Computed values

1. orthorhombic BeZn₃SeTeS₂ (space group Pmm2): DFT-r2SCAN mean separation ⟨d⟩ between sulfur and its 4 closest neighbors 2.318 angstrom
2. monoclinic ZrW₂S₅Se (space group Cm), +2.25% biaxial strain in the (001) plane: rev-vdW-DF2 (remark: doubtful) energy relative to the unstrained structure 7.188 meV atom⁻¹